First-principles data

Na2ZrBr6 (P-31m, trigonal) was studied in hybrid DFT (HSE06), where its calculated band gap equals 3.79 eV.
strontium hydroxide (Sr(OH)2) (Pnma, orthorhombic) was studied in DFT (PBE), where its volume equals 12.1 Å³/atom.